{"compound": "YLuAl4C4", "space_group": "P4/m", "method": "PBEsol", "energy of formation [eV/atom]": 0.21}
{"compound": "MoNbS4", "space_group": "P-6m2", "method": "LDA", "remark": "doubtful: it includes the strain energy of another functional's geometry", "energy of formation [eV/atom]": -1.14}
{"compound": "Cd2S3TeZn2", "space_group": "P3m1", "method": "r2SCAN", "energy of formation [eV/atom]": -0.72}
{"compound": "tetragonal thallium indium telluride", "space_group": "I4/mcm", "method": "PET-OMat-S (machine-learned potential)", "energy of formation [eV/atom]": -0.39}
{"compound": "rock-salt SnSb", "space_group": "Fm-3m", "method": "PBEsol", "energy of formation [eV/atom]": -0.04}
{"compound": "Sr2HfTiO6", "space_group": "I4/m", "method": "r2SCAN", "remark": "doubtful: it includes the strain energy of another functional's geometry", "energy of formation [eV/atom]": -3.60}
{"compound": "tetragonal lanthanum carbide", "method": "r2SCAN", "energy of formation [eV/atom]": -0.41, "experiment": "formation enthalpy -17 kcal/mol, or -0.246 eV/atom (298 K)"}
{"compound": "MnPbTe2", "space_group": "C2/m", "method": "MACE-MPA-0 (machine-learned potential)", "energy of formation [eV/atom]": -0.24}